Calculated properties

crystal, space group, system, theory, remark, result
amorphous SiO2 with 4.1 OH per nm², -, "reaction O-H* + SiH3Cl → O-SiH3* + HCl (first ligand exchange), 1.45 nm² cell", r²SCAN+rVV10, one patch of a glass that a learned potential made, "E_HOMO − E_vac of the slab after the reaction step with any gaseous product removed -7.80 eV; post-reaction slab LUMO (vs. vacuum, any volatile product removed) -1.62 eV; net change over the step in the simulation cell's out-of-plane dipole (positive outwards, initial surface to final surface, any gas-phase product removed) 0.22 e Å"
amorphous InGaO_x (In/Ga = 1/5), -, "O atom (bonded to 1 In and 2 Ga; 2.75 Å from the defect) at an O vacancy with one H 2.8 Å away (charge -1; as H on metal; the missing O was bonded to 3 Ga; the metals nearest to the vacant site are Ga at 1.5 Å, Ga at 1.7 Å, Ga at 2.2 Å, Ga at 3.2 Å and Ga at 3.3 Å)", DFT (r2SCAN), "not checked against measurements; a learned potential made the glass; metals trap two of the electrons, and in HSE06 such forms are almost never as stable as charge +1; without the cell's charged background, about 0.2 eV higher per unit of positive charge; with the core hole its sign may differ", initial-state ΔBE(O 1s) vs. the O mean in the defect-free film -0.51 eV; initial-state O 1s core-level shift (CLS) from the same atom's binding energy in the pristine structure 0.20 eV
outward migration of atomic boron at the silicon-terminated (111) surface of NiSi2, -, "2.0 × 10¹⁴ B atoms/cm², migration from the most favorable site 2.58–5.16 Å deep to the most favorable one no deeper than 2.58 Å", BEEF-vdW on rescaled rev-vdW-DF2 geometries, "not checked against measurements; the saddle leads to a state with a displaced host atom; not the effective barrier, as the route passes a lower minimum that would trap the atom", ETS − EIS without zero-point energy 0.14 eV
W(CO)6 adsorbed on GaN(0001) with NH2 on 3/4 of the top Ga atoms and NH3 on the remaining 1/4, -, "undissociated, 0.95 molecules/nm²", r²SCAN+rVV10, not checked against measurements; the slab has an unscreened polarization field, "electronic adsorption energy ΔE_ads, exothermic negative -0.48 eV"
homogeneous gas-phase protolytic reaction between SiF4 and HN(CH3)2 producing SiF3N(CH3)2 and HF, -, -, transition-state theory with Eckart tunneling on PBE0-D3(BJ)//ωB97X-D3(BJ), the same calculation in ωB97M-V missed its lab check on rates, log10 of the bimolecular rate constant in cm³/(molecule·s) at 100 °C (high-pressure limit) -25.2; log10 of the bimolecular rate constant in cm³/(molecule·s) at 200 °C (high-pressure limit) -22.9; log10 of the bimolecular rate constant in cm³/(molecule·s) at 300 °C (high-pressure limit) -21.3; log10 of the bimolecular rate constant in cm³/(molecule·s) at 400 °C (high-pressure limit) -20.2
A-La2O3, -, "Si dopant on a La site complexed with a Sr dopant on a La site, charge state -2, C1 symmetry", DFT (r2SCAN), the structure may be metastable in r2SCAN, mean separation of the defect's silicon atom from 2 neighbouring oxygen atoms 1.715 Å; net spin magnetic moment 0 μ_B
"Ba,Ta-codoped polar orthorhombic Hf0.5Zr0.5O2 (Pca2₁) with 6.25% Ba and 12.5% Ta on the cation sites", -, "zero stress, single Hf13Zr13Ta4Ba2O64 SQS cell, homogeneous polarization switching with polar and spacer layers interchanged", r²SCAN+rVV10, this method missed its lab check; another path to the same state is lower; real films switch at far lower fields, "intrinsic coercive field from the maximum slope of the switching path, forward 11.5 MV/cm; backward intrinsic coercive field (maximum-slope estimate from the switching path) 9.9 MV/cm"
elementary step MoOF4* + H* ⟶ MoOF3* + HF* on H-precovered Mo(110) at 10.7 H per nm², -, supercell area of 1.12 nm², harmonic transition-state theory on RPBE//rev-vdW-DF2, "the barrier may be too high, as the path starts above the reactants' lowest state; the barrier may be too low, as DFT didn't follow the whole path; may be too fast, as any rise to the separated fragments isn't counted", log10 of the forward reaction rate per site in s⁻¹ at unit coverages and 200 °C -4.6; log10 of the forward reaction rate per site in s⁻¹ at unit coverages and 300 °C -1.5; log10 of the forward reaction rate per site in s⁻¹ at unit coverages and 400 °C 0.8
reaction cyclo[C(CH3)(SiCl2)CHCHCHCH]* → (MeCp)* + SiCl2* on Sc/Si-terminated ScSi(010) (axes c < a < b), -, -, RPBE//rev-vdW-DF2, "the path may rise further; the barrier may be far too high, as the path may not begin at the reactant's lowest pose; only an estimate, as no saddle converged; further bonds break past the saddle; the top lies below the separated reactants or products", activation energy from the adsorbed reactant -0.06 eV
gas-phase ion-pair formation e⁻ + TiF2(NMe2) → TiF2⁻ + NMe2⁺ (rearranged) + e⁻, -, -, ωB97M-V//ωB97X-D3(BJ), not checked against measurements, minimum energy thermochemically required for the reaction at 0 K 8.27 eV
cluster of 5 silver atoms on the otherwise adsorbate-free (110) face of rutile TiO2, -, "lowest total energy among the structures sampled, no cluster-surface reaction", r²SCAN+rVV10, this method missed its lab check; depends on the slab's thickness, cluster binding energy per atom vs. separated adatoms on the surface (positive = bound) 1.07 eV; energy to remove one atom from the cluster as an isolated adatom 1.74 eV; per-atom energy with the bulk metal as zero 1.03 eV; binding energy per atom relative to free atoms (positive = bound) 2.15 eV; energy required to break up into separate 3- and 2-atom clusters on the surface 1.13 eV
H loss from HCN* to give CN* and H* on the Si-terminated (210) facet of HfSi (axis convention b < c < a), -, -, harmonic transition-state theory on rev-vdW-DF2, this method missed its lab check on barriers, "log10 of the forward rate coefficient in s⁻¹ at 200 °C 5.8; log10 of the forward rate coefficient in s⁻¹ at 300 °C 7.2; log10 of the forward rate coefficient in s⁻¹ at 400 °C 8.2; log10 of the reverse rate constant in s⁻¹ at 300 °C, per site at unit coverages 7.2; log10 of the reactive uptake coefficient per gas-surface collision at T = 300 °C 0.0"
"(11-20) surface of α (corundum, R-3c) Ga2O3", -, "clean surface, most stable termination considered", r²SCAN+rVV10, not checked against measurements, surface energy 1.91 J/m²
gaseous MoO2H(iPr-amd), -, "name: (N,N'-diisopropylacetamidinato)hydridodioxomolybdenum", r²SCAN-D4//ωB97X-D3(BJ), not checked against measurements, vertical ionization energy 8.18 eV; adiabatic ionization energy (rearranged cation) 6.31 eV; electron affinity E(optimized neutral) − E(optimized anion) 0.97 eV; vertical photodetachment energy of the anion 2.05 eV
"acetylacetone (enol) adsorbed on Si(111), with one OH on each top Si atom", -, "undissociated, 0.87 molecules/nm²", r²SCAN+rVV10, an idealized termination, "minimum H-bond length, surface O-H···O (H···acceptor distance) 1.74 Å; largest change in oxygen-hydrogen bond length on adsorption -0.028 Å"
ZB InP, -, "P antisite on the In site complexed with a Se dopant on a P site, charge +1, atom: Se with 3 In at 2.61 to 2.62 Å and 1 P at 3.12 Å, part of the defect", HSE06 ΔSCF on r²SCAN geometries, "such values missed their lab check, which had only other elements; one k-point can split like atoms by about 0.3 eV", Se 3d XPS chemical shift vs. Se on the P site (q = +1) -0.86 eV
tetragonal Nb4N3, I4/mmm, "chlorine trapped by the niobium vacancy, energetically most favorable Nb site, Cl adjacent to 5 Nb and 8 N", r²SCAN+rVV10 on rescaled r²SCAN geometries, not checked against measurements, "binding energy Eb between the vacancy and the Cl interstitial (zero-point vibrations omitted, positive if binding is favourable) 2.84 eV; Cl–vacancy binding energy (relative to interstitial Cl, positive for attraction, with r2SCAN ZPE correction) 2.85 eV"
"AlGaSe2Te monolayer (α-In2Se3 type, Se-Al-Te-Ga-Se bottom to top)", -, "the polar form is the one with its fourfold metal below, lowest form kept from a search in a 1×2 cell, on the polar form's lattice, space group Cm", r²SCAN+rVV10, "not checked against measurements; rough, as the gap is nearly or fully closed; the gap closes away from the polar form, so it's sensitive to the k-mesh; the polar form is unstable; only roughly relaxed, and may have returned to the polar or another known form", energy difference ΔE with respect to the polar phase -291.00 meV per 5-atom cell
amorphous InZnO_x (In/Zn = 1/3), -, "Zn atom (neighbours O at 1.93, 1.97, 2.06 and 2.09 Å; nearest metal Zn at 3.01 Å; 2.94 Å from the defect) at an O vacancy (charge +2; the missing O was bonded to 4 Zn; nearest metals Zn at 1.5 Å, Zn at 1.9 Å, Zn at 2.8 Å, Zn at 2.9 Å and Zn at 3.0 Å)", LAK on r²SCAN geometries, such values missed their lab check; a learned potential made the glass; includes a lasting rearrangement of the glass, C_Q (e²qQ/h) of ⁶⁷Zn 22.5 MHz; electric field gradient asymmetry parameter 0.64
"ZnO(10-10) (wurtzite), fluorinated, 11.9 F per square nanometre", -, "intact adsorbed pyridine, θ = 0.75 nm⁻²", r²SCAN on r²SCAN+rVV10 geometries, "the surface is metastable, as it has a lower form; a bond of the surface opens", vacuum-level shift upon adsorption (vs. the adsorbate-free surface) -1.42 eV
bare Ir(111), -, "ordered monolayer of the phosphonic acid C11H26NO3P (R-PO(OH)2 → RPO3H* + ½ H2, R = 11-aminoundecyl), 5.24 molecules per nm², 1 per cell", rev-vdW-DF2, this kind of calculation missed its lab check, "coating thickness t (highest atom of the surface before coating to highest atom of the monolayer, H ignored) 16.4 Å"
amorphous InZnO_x (In/Zn = 2/1), -, "In atom (neighbours O at 2.01, 2.12, 2.34, 2.46 and 2.57 Å; H at 1.73 Å; nearest metal Zn at 3.09 Å; 1.73 Å from the defect) at interstitial H (charge -1; as H on metal; nearest metals In at 1.7 Å, Zn at 1.8 Å, In at 2.1 Å, In at 3.3 Å and In at 3.4 Å)", HSE06 on r²SCAN geometries, "such values missed their lab check, which had only other elements; a learned potential made the glass; usually not the lowest form at this charge", C_Q(¹¹⁵In) -418 MHz; electric field gradient asymmetry parameter 0.84
amorphous In-Ga oxide (In:Ga = 1:1), -, "Ga atom (neighbours O at 1.83, 1.86, 1.87 and 1.90 Å; nearest metal In at 3.12 Å; 5.82 Å from the defect) at an O vacancy holding one H (charge 0; as H on metal; the missing O was bonded to 1 In and 2 Ga; nearest metals Ga at 1.8 Å, In at 2.1 Å, Ga at 2.8 Å, In at 3.5 Å and Ga at 3.7 Å)", HSE06 on r²SCAN geometries, a learned potential made the glass; it may ionize in a larger cell; this form is never the stable one in HSE06, atomic s spin population ρs in the PAW sphere 0.005 electrons; p spin population ρp inside the atom's PAW sphere 0.003 electrons; d contribution to the atomic spin moment inside the PAW sphere 0.000 electrons
homogeneous gas-phase protolytic reaction between Ti(CH3)Cl3 and N2H4 producing Ti(NH2NH)Cl3 and CH4, -, -, ωB97X-D3(BJ), -, entropy of reaction at 298 K and 1 bar -26.4 J/(mol K); reaction zero-point energy change ΔE_ZPE -0.4 kJ mol⁻¹